When Ta4AlTe8 [F-43m] is calculated with PBE, the formation energy is -0.35 eV/atom.

We ran PBE on Mg17La2Co4 [I-42m, #121] and found that its formation energy is -0.03 eV/atom.

When SnZn4SSe4 [C2/m, #12] is calculated with optB88-vdW, the formation energy is -0.50 eV/atom.

When TiTaMoAl9 [Fmm2, #42] is calculated with MACE-MPA-0 (machine-learned potential), the formation energy is -0.35 eV/atom.